First-principles data

Compound; Space group; System; Functional; Result
NiCoAl; F-43m; (110) facet, 7.8 Å film; GGA-PBE; surface energy per unit area 1.41 J/m²
SrCuP; P63/mmc; (11-20) surface, 6.2 Å film; GGA-PBE; ionization potential 3.71 eV
Mg2CdAg3; P-3m1; -; GGA-PBE; "in-plane ρλ product 10.37 10⁻¹⁶ Ω m²; ρ × λ parallel to the c axis 10.38 10⁻¹⁶ Ω m²; E_mix (ref. MgAg and CdAg, both Pm-3m) -13.20 meV atom⁻¹"
SnF2 (stannous fluoride); P41212; (001) facet, 10.6 Å film; HSE06@PBE; electron affinity χ 2.09 eV